Calculated properties

C11H15BINO4 (P21) / r²SCAN+rVV10 / mean C Bader volume: 9.7 Å³ / mean H Bader volume: 5.2 Å³ / mean B Bader volume: 2.0 Å³ / mean O Bader volume: 17.7 Å³ / mean N Bader volume: 10.6 Å³ / mean I Bader volume: 47.8 Å³
Ca2Pd3Sn4 (Cmce) / r²SCAN / N(EF): 0.40 per eV per atom
Ba2YV3O11 (P21/c) / r²SCAN / DOS effective mass md* of the conduction band: 9.1 m_e / effective conduction band density of states (300 K): 6.8e+20 cm⁻³ / energy separation to the next conduction band: 0.00 eV / valence-band hole effective mass: 8.5 m_e / hole DOS effective mass: 9.6 m_e / Nv at 300 K: 7.4e+20 cm⁻³
YAu4Zn (C2/m) / r²SCAN / unscreened Drude ħω_p: 4.66 eV / minimum unscreened ħω_p over polarizations: 4.04 eV / first (lowest) plasmon energy: 10.57 eV / Q_LSP (−ε′/ε″) at 633 nm: 0.97 / opaque-surface solar absorptance α_sol: 32 % / luminous transmittance of a 10 nm thick film: 34 %
La2Fe2P2N (C2/m) / r²SCAN / calculated band-gap energy: 0.00 eV
AgSb2TeSe3 (R-3m) / r²SCAN+rVV10 / shear modulus: 9.4 GPa / elastic modulus (E): 26.6 GPa / Poisson's coefficient ν: 0.42 / ρ_calc: 5.94 g/cc / bulk modulus: 54.8 GPa / universal anisotropy index A^U: 1.7
BaCa2Bi2 (P-3m1) / r²SCAN+rVV10 / bandgap pressure coefficient αP: -32.6 meV/GPa / calculated band-gap deformation potential dE_g/d ln V: 0.98 eV / bulk modulus: 29.9 GPa
MgIn2Ga2 (P4/mbm) / r²SCAN / optical dielectric constant (real part, 633 nm): -38 / imaginary part of the dielectric function at 633 nm: 24
Y3Pd4Sn (Pm) / r²SCAN / ε″ (interband, 3 eV): 10 / ε″ (interband, 5 eV): 7.0
Ga2CrVO6 (R3) / r²SCAN+U / magnetic moment per atom: 0.50 Bohr magnetons per atom
YAu2Sn (P63/mmc) / r²SCAN / unscreened Drude ħω_p: 4.62 eV / minimum unscreened ħω_p over polarizations: 3.52 eV / first (lowest) plasmon energy: 12.25 eV / opaque-surface solar absorptance α_sol: 41 % / luminous transmittance of a 10 nm thick film: 25 % / width of the energy range where the principal components of Re ε differ in sign: 0.00 eV
Bi4SnS7 (Cm) / r²SCAN+rVV10 / elastic tensor component C11: 61.9 GPa / elastic tensor component C12: 32.1 GPa / elastic tensor component C13: 27.4 GPa / elastic tensor component C22: 107 GPa / elastic tensor component C23: 28.3 GPa / elastic tensor component C33: 80.7 GPa
SrAu2Sn2 (I4/mmm) / r²SCAN / optical dielectric constant (real part, 633 nm): -11 / imaginary part of the dielectric function at 633 nm: 8.5
ErCu4Al8 (I4/mmm) / r²SCAN (remark: metallic, and in good metals electrons carry most of the heat) / ratio of bulk modulus to shear modulus: 1.58 / compressional wave velocity: 6.23 km/s / transverse acoustic velocity: 3.65 km/s / mean sound speed: 4.04 km/s / Debye temperature (ΘD): 490 K / κL,min: 1.2 W m⁻¹ K⁻¹
MgInSn4 (C2/m) / r²SCAN / width of the energy range where the principal components of Re ε differ in sign: 0.00 eV / mean imaginary dielectric constant ε₂ due to interband transitions at wavelengths of 800 to 2500 nm: 70
W2MoTe2Se4 (P-6m2) / r²SCAN + SOC / r2SCAN band gap with spin-orbit coupling: 0.80 eV
La4CoNi (P21/m) / r²SCAN / lanthanum 5d density of states at the Fermi energy per eV per lanthanum atom: 0.83 / lanthanum 4f density of states at the Fermi energy per eV per lanthanum atom: 0.086 / cobalt 3d density of states at the Fermi energy per eV per cobalt atom: 0.33 / nickel 3d density of states at the Fermi energy per eV per nickel atom: 0.25
Mg3Si2 (P4/mbm) / r²SCAN / shortest Si–Si distance: 2.33 Å / minimum Mg–Si interatomic distance: 2.75 Å
GaSiPS (P3m1) / r²SCAN+rVV10 / sulfur 3p occupation number per atom: 4.5 / centre of gravity of the occupied S 3p states with respect to the top of the valence band: -4.01 eV
ordered Ta0.5Nb0.5IrGe (Pm) / r²SCAN / calculated direct band gap: 1.07 eV / calculated SOC-corrected band gap: 0.91 eV
ordered LaNi2In0.5Al0.5 (P-3m1) / r²SCAN / lanthanum 5d density of states at the Fermi energy per eV per lanthanum atom: 0.65 / lanthanum 4f density of states at the Fermi energy per eV per lanthanum atom: 0.090 / nickel 3d density of states at the Fermi energy per eV per nickel atom: 0.48 / indium 5s density of states at the Fermi energy per eV per indium atom: 0.037 / indium 5p density of states at the Fermi energy per eV per indium atom: 0.59 / aluminum 3p density of states at the Fermi energy per eV per aluminum atom: 0.61
CaNiSnO(PO4)2 (Pnma) / r²SCAN+U / shear modulus: 42.0 GPa / elastic modulus (E): 107 GPa / Poisson's coefficient ν: 0.27 / ρ_calc: 3.99 g/cc / bulk modulus: 63.4 GPa / universal anisotropy index A^U: 1.6
Au3Sb (Pmmn) / r²SCAN / unscreened Drude ħω_p: 6.12 eV / minimum unscreened ħω_p over polarizations: 5.47 eV / first (lowest) plasmon energy: 9.86 eV / Q_LSP (−ε′/ε″) at 633 nm: 0.93 / opaque-surface solar absorptance α_sol: 24 % / luminous transmittance of a 10 nm thick film: 21 %
HfRuGa2 (P21/m) / r²SCAN / size of the Ru NMR quadrupolar coupling CQ: 64.5 MHz / position of the highest-frequency peak in the ruthenium NQR spectrum: 19.2 MHz / Ga-site Vzz: 5.41 ×10²¹ V/m² / EFG asymmetry parameter η at the Ga site: 0.76 / size of the Ga NMR quadrupolar coupling CQ: 22.4 MHz / position of the highest-frequency peak in the gallium NQR spectrum: 12.2 MHz
SrPd2P4 (Fddd) / r²SCAN / atomic volume: 18.9 Å^3/atom
Cs7Fe4Te8 (Cc) / r²SCAN+rVV10 / tellurium 5p occupation number per atom: 5.0 / centre of gravity of the occupied Te 5p states with respect to the top of the valence band: -1.74 eV
CsTh2(PO4)3 (C2/c) / r²SCAN / elastic tensor component C44: 45.4 GPa / elastic tensor component C55: 49.6 GPa / elastic tensor component C66: 28.8 GPa / elastic tensor component C15: 5.9 GPa / elastic tensor component C25: 7.1 GPa / elastic tensor component C35: 0.3 GPa
GdAt2Cl (C2/m) / r²SCAN+rVV10 / centre of gravity of the occupied Cl 3p states with respect to the top of the valence band: -3.41 eV
HfNi2ZnAl4 (I4/mmm) / r²SCAN / formation enthalpy: -0.53 eV per atom
UPuFeIr (F-43m) / r²SCAN / ε″ (interband, 3 eV): 19 / ε″ (interband, 5 eV): 14
YMgZn2 (P63/mmc) / r²SCAN / Drude plasma frequency: 3.60 eV / square root of the mean-square Fermi velocity: 5.92 ×10⁵ m/s / ρ0λ product: 23.8 ×10⁻¹⁶ Ω m² / lowest free-carrier plasma energy: 2.88 eV / maximum plasma energy ħω_p: 4.72 eV / electrical resistivity times electron mean free path (ρ·λ) for transport along the best axis: 14.2 ×10⁻¹⁶ Ω m²
Cu4HfTe4 (I-42m) / r²SCAN+rVV10 / elastic tensor component C11: 86.0 GPa / elastic tensor component C12: 43.3 GPa / elastic tensor component C13: 46.1 GPa / elastic tensor component C33: 97.1 GPa / elastic tensor component C44: 33.3 GPa / elastic tensor component C66: 40.3 GPa